DFT results

Compound  Space group  Method  Bulk elastic modulus [GPa]
VCrTeO$_{6}$  P4$_{2}$nm  r2SCAN+U  221
Sr$_{4}$GeP$_{4}$  P$\bar{4}$3n  r2SCAN  51